Calculated properties

Calculations on a single interstitial Pd atom in a-Ti38B25N37 (starting positions at the largest voids, after relaxation, mean over sites) with r2SCAN meta-GGA (remark: this method missed its lab check; a learned potential made the glass; other atoms move most in some hops; single hops understate the barrier to diffusion) yield a migration barrier of the lowest-energy single hop, relative to its starting site of 1.07 eV and a solution energy at the saddle point of the lowest-barrier hop, relative to bulk Pd of 1.83 eV.